Simulation summary

With LAK on r²SCAN geometries, we obtain for a Ga atom (neighbours O at 1.81, 1.84 and 1.86 Å; nearest metal Ga at 2.73 Å; 1.86 Å from the defect) with the most spin in its sphere at an O vacancy with one H 2.2 Å away (charge 0; as H on metal; the missing O was bonded to 2 Ga and 1 Zn; the metals nearest to the vacant site are Ga at 1.8 Å, Ga at 2.0 Å, Zn at 2.4 Å, Ga at 3.1 Å and Ga at 3.1 Å) in a-Ga-Zn-O (cation ratio Ga:Zn = 5:1) (remark: not checked against measurements; a learned potential made the glass; the isotropic part lacks core polarization; this form is never the stable one in HSE06) a ⁶⁹Ga isotropic hyperfine coupling constant of 958 MHz, a ⁶⁹Ga principal hyperfine coupling (smallest in magnitude) of 890 MHz, an intermediate-magnitude ⁶⁹Ga A-tensor principal component of 894 MHz and a ⁶⁹Ga hyperfine tensor eigenvalue of greatest magnitude of 1091 MHz.
With LAK on r²SCAN geometries, we obtain for a Ga atom (neighbours O at 1.81, 1.88, 1.92, 2.04 and 2.08 Å; nearest metal Ga at 2.88 Å; 4.88 Å from the defect) at an O vacancy (charge +1; the missing O was bonded to 2 Ga and 1 Zn; nearest metals Ga at 1.6 Å, Ga at 2.0 Å, Zn at 2.4 Å, Zn at 3.1 Å and Zn at 3.2 Å) in a-Ga-Zn-O (cation ratio Ga:Zn = 1:1) (remark: not checked against measurements; a learned potential made the glass; the isotropic part lacks core polarization; this form is never the stable one in HSE06) a ⁶⁹Ga isotropic hyperfine coupling constant of 35.0 MHz, a ⁶⁹Ga principal hyperfine coupling (smallest in magnitude) of 31.8 MHz, an intermediate-magnitude ⁶⁹Ga A-tensor principal component of 32.3 MHz and a ⁶⁹Ga hyperfine tensor eigenvalue of greatest magnitude of 41.0 MHz.
With LAK on r²SCAN geometries, we obtain for a Ga atom (neighbours O at 1.84, 1.89 and 1.91 Å; nearest metal Ga at 2.76 Å; 1.7 Å from the defect) with the most spin in its sphere at an O vacancy (charge +1; the missing O was bonded to 1 Ga and 3 Zn; nearest metals Ga at 1.7 Å, Zn at 2.0 Å, Zn at 2.6 Å, Zn at 2.8 Å and Ga at 3.2 Å) in amorphous Ga-Zn oxide (Ga:Zn = 1:5) (remark: not checked against measurements; a learned potential made the glass; the isotropic part lacks core polarization; this form is never the stable one in HSE06) a ⁶⁹Ga isotropic hyperfine coupling constant of 2054 MHz, a ⁶⁹Ga principal hyperfine coupling (smallest in magnitude) of 1976 MHz, an intermediate-magnitude ⁶⁹Ga A-tensor principal component of 1978 MHz and a ⁶⁹Ga hyperfine tensor eigenvalue of greatest magnitude of 2208 MHz.
Calculations on a Ga atom (neighbours O at 1.85, 1.91, 1.99 and 2.07 Å; nearest metal Ga at 2.63 Å; 1.87 Å from the defect) with the most spin in its sphere at an O vacancy holding one H (charge 0; as H on metal; the missing O was bonded to 3 Ga; nearest metals Ga at 1.6 Å, Ga at 1.9 Å, Ga at 2.3 Å, In at 3.3 Å and In at 3.7 Å) in a-In-Ga-O (cation ratio In:Ga = 1:2) with HSE06 on r²SCAN geometries (remark: not checked against measurements; a learned potential made the glass; it may ionize in a larger cell; this method's Ga and In couplings were 30 to 70% too small in two measured radicals; the isotropic part lacks core polarization; this form is never the stable one in HSE06) yield a ⁶⁹Ga isotropic hyperfine coupling constant of 1879 MHz, a ⁶⁹Ga principal hyperfine coupling (smallest in magnitude) of 1822 MHz, an intermediate-magnitude ⁶⁹Ga A-tensor principal component of 1824 MHz and a ⁶⁹Ga hyperfine tensor eigenvalue of greatest magnitude of 1991 MHz.
With LAK on r²SCAN geometries, we obtain for a Ga atom (neighbours O at 1.84, 1.84, 1.92, 1.94 and 2.10 Å; nearest metal Ga at 2.91 Å; 4.92 Å from the defect) at an O vacancy holding one H (charge 0; as H on metal; the missing O was bonded to 3 Ga; nearest metals Ga at 1.9 Å, Ga at 2.1 Å, Ga at 2.3 Å, Ga at 3.1 Å and Ga at 3.1 Å) in amorphous form of Ga2O3 (remark: not checked against measurements; a learned potential made the glass; the isotropic part lacks core polarization; this form is never the stable one in HSE06) a ⁶⁹Ga isotropic hyperfine coupling constant of 156 MHz, a ⁶⁹Ga principal hyperfine coupling (smallest in magnitude) of 150 MHz, an intermediate-magnitude ⁶⁹Ga A-tensor principal component of 151 MHz and a ⁶⁹Ga hyperfine tensor eigenvalue of greatest magnitude of 166 MHz.
Calculations on a Ga atom (neighbours O at 1.82, 1.89 and 1.93 Å; nearest metal Zn at 2.72 Å; 2.33 Å from the defect) with the most spin in its sphere at an O vacancy holding one H (charge 0; as H on metal; the missing O was bonded to 1 In, 2 Ga and 1 Zn; nearest metals Zn at 1.7 Å, Ga at 1.9 Å, Ga at 2.3 Å, In at 2.7 Å and Ga at 3.2 Å) in amorphous oxide with a metal composition of In:Ga:Zn = 1:3:6 with r2SCAN (remark: not checked against measurements; a learned potential made the glass; it may ionize in a larger cell; this method's Ga and In couplings were 30 to 70% too small in two measured radicals; the isotropic part lacks core polarization; this form is never the stable one in HSE06) yield a ⁶⁹Ga isotropic hyperfine coupling constant of 2093 MHz, a ⁶⁹Ga principal hyperfine coupling (smallest in magnitude) of 2034 MHz, an intermediate-magnitude ⁶⁹Ga A-tensor principal component of 2040 MHz and a ⁶⁹Ga hyperfine tensor eigenvalue of greatest magnitude of 2204 MHz.
Calculations on a Ga atom (neighbours O at 1.83, 1.84, 1.84 and 1.88 Å; nearest metal Ga at 2.77 Å; 2.72 Å from the defect) at an O vacancy holding one H (charge 0; as H on metal; the missing O was bonded to 2 In and 2 Zn; nearest metals Zn at 1.7 Å, Zn at 1.8 Å, Ga at 2.7 Å, In at 2.7 Å and Ga at 3.3 Å) in a-InGaZnO4 (cooling rate 270 K/ps) with HSE06 on r²SCAN geometries (remark: not checked against measurements; a learned potential made the glass; it may ionize in a larger cell; this method's Ga and In couplings were 30 to 70% too small in two measured radicals; the isotropic part lacks core polarization; this form is never the stable one in HSE06) yield a ⁶⁹Ga isotropic hyperfine coupling constant of 97.0 MHz, a ⁶⁹Ga principal hyperfine coupling (smallest in magnitude) of 93.0 MHz, an intermediate-magnitude ⁶⁹Ga A-tensor principal component of 93.0 MHz and a ⁶⁹Ga hyperfine tensor eigenvalue of greatest magnitude of 106 MHz.